PBEsol run on CoFeAs (F4̄3m) finished: mean atomic volume = 12.8 Å³ per atom
r²SCAN+D3(BJ) run on TaMo3Se6Te2 (Cm) finished: mean atomic volume = 22.1 Å³ per atom